Calculated properties

## bare ruthenium(0001) versus amorphous HfO<sub>2</sub>, OH coverage 6.7 nm⁻², initial uptake of (cyclopentadienyl)tris(dimethylamido)hafnium after the inhibitor 2,2,6,6-tetramethyl-3,5-heptanedione (enol) (100 Pa; a layer with a one-molecule gap in each cell wherever it stays), precursor at 10 Pa
transition-state theory on r2SCAN+rVV10 (no better than guessing on published processes) results
remark: this method missed its lab check on sticking probabilities; first steps on ideal surfaces, not a film's selectivity; one patch of a glass that a learned potential made; this approach missed its lab check on selectivity; uptake on Ru(0001) is rough
log10 of the uptake rate ratio of Ru(0001) to HfO<sub>2</sub> at 150 °C: 0.0